DFT results

With r2SCAN, we obtain for trigonal ZnVAsO₆ (space group P3̄1c, #163) a main component Vzz of the EFG tensor at Zn of -0.134 ×10²¹ V/m², a Zn-site field-gradient asymmetry parameter of 0.00, an absolute value of eQV_zz/h at the zinc nucleus of 0.395 MHz, a max. NQR freq. (Zn) of 0.118 MHz, a main component Vzz of the EFG tensor at V of 2.56 ×10²¹ V/m² and a V-site field-gradient asymmetry parameter of 0.00.
With r2SCAN, we obtain for triclinic AgBi₂NpO₈ (space group P1̄, #2) a main component Vzz of the EFG tensor at Ag of -2.21 ×10²¹ V/m², an Ag-site field-gradient asymmetry parameter of 0.63, a main component Vzz of the EFG tensor at Bi of 29.3 ×10²¹ V/m², a Bi-site field-gradient asymmetry parameter of 0.84, an absolute value of eQV_zz/h at the bismuth nucleus of 299 MHz and a max. NQR freq. (Bi) of 46.8 MHz.
Calculations on orthorhombic Cs₂CoSiO₄ (space group Cmc2₁, #36) with r²SCAN+U yield a main component Vzz of the EFG tensor at Co of 5.14 ×10²¹ V/m², a Co-site field-gradient asymmetry parameter of 0.35, an absolute value of eQV_zz/h at the cobalt nucleus of 52.2 MHz, a max. NQR freq. (Co) of 11.1 MHz, a main component Vzz of the EFG tensor at Si of 1.04 ×10²¹ V/m² and a Si-site field-gradient asymmetry parameter of 0.39.
With r²SCAN+rVV10, we obtain for orthorhombic Ba₂MgSnTe₅ (space group Cmc2₁, #36) a main component Vzz of the EFG tensor at Mg of 0.99 ×10²¹ V/m², a Mg-site field-gradient asymmetry parameter of 0.41, an absolute value of eQV_zz/h at the magnesium nucleus of 4.77 MHz, a max. NQR freq. (Mg) of 1.39 MHz, a main component Vzz of the EFG tensor at Sn of 4.15 ×10²¹ V/m² and a Sn-site field-gradient asymmetry parameter of 0.62.
Calculations on CsSrMn2Br8 (space group P-3) with r²SCAN+U+rVV10 yield a main component Vzz of the EFG tensor at Cs of 0.77 ×10²¹ V/m², a Cs-site field-gradient asymmetry parameter of 0.00, an absolute value of eQV_zz/h at the cesium nucleus of 0.064 MHz, a max. NQR freq. (Cs) of 0.014 MHz, a main component Vzz of the EFG tensor at Sr of -2.32 ×10²¹ V/m² and a Sr-site field-gradient asymmetry parameter of 0.00.
With r²SCAN+rVV10, we obtain for triclinic C₁₁H₉AuCl₃N (space group P1̄, #2) a main component Vzz of the EFG tensor at N of 1.64 ×10²¹ V/m², a N-site field-gradient asymmetry parameter of 0.91, an absolute value of eQV_zz/h at the nitrogen nucleus of 0.812 MHz and a max. NQR freq. (N) of 0.794 MHz.
With r2SCAN, we obtain for monoclinic Mg₅Ga₂ (space group C2/c, #15) a main component Vzz of the EFG tensor at Ga of -3.47 ×10²¹ V/m², a Ga-site field-gradient asymmetry parameter of 0.92, an absolute value of eQV_zz/h at the gallium nucleus of 14.3 MHz and a max. NQR freq. (Ga) of 8.11 MHz.
Calculations on hexagonal SrMg₂Cu₉ (space group P6₃/mmc, #194) with r2SCAN yield a main component Vzz of the EFG tensor at Sr of 2.75 ×10²¹ V/m², a Sr-site field-gradient asymmetry parameter of 0.00, an absolute value of eQV_zz/h at the strontium nucleus of 20.3 MHz, a max. NQR freq. (Sr) of 3.38 MHz, a main component Vzz of the EFG tensor at Mg of 0.09 ×10²¹ V/m² and a Mg-site field-gradient asymmetry parameter of 0.00.
Calculations on SrAl2Si2O8 (space group P-3c1) with r2SCAN yield a main component Vzz of the EFG tensor at Sr of -0.71 ×10²¹ V/m², a Sr-site field-gradient asymmetry parameter of 0.00, an absolute value of eQV_zz/h at the strontium nucleus of 5.23 MHz, a max. NQR freq. (Sr) of 0.872 MHz, a main component Vzz of the EFG tensor at Al of -0.95 ×10²¹ V/m² and an Al-site field-gradient asymmetry parameter of 0.00.
Calculations on orthorhombic TlCuHfSeS₂ (space group Cmcm, #63) with r2SCAN yield a main component Vzz of the EFG tensor at S of 2.71 ×10²¹ V/m², a S-site field-gradient asymmetry parameter of 0.26, an absolute value of eQV_zz/h at the sulfur nucleus of 4.54 MHz and a max. NQR freq. (S) of 2.30 MHz.
With r2SCAN, we obtain for AlB2-type MnB₂ (space group P6/mmm, #191) a main component Vzz of the EFG tensor at Mn of 3.40 ×10²¹ V/m², a Mn-site field-gradient asymmetry parameter of 0.00, an absolute value of eQV_zz/h at the manganese nucleus of 27.1 MHz, a max. NQR freq. (Mn) of 8.13 MHz, a main component Vzz of the EFG tensor at B of 1.10 ×10²¹ V/m² and a B-site field-gradient asymmetry parameter of 0.00.
Calculations on rhombohedral Sc₃CrO₆ (space group R3̄, #148) with r²SCAN+U yield a main component Vzz of the EFG tensor at Sc of -3.13 ×10²¹ V/m², a Sc-site field-gradient asymmetry parameter of 0.55, an absolute value of eQV_zz/h at the scandium nucleus of 16.6 MHz and a max. NQR freq. (Sc) of 3.45 MHz.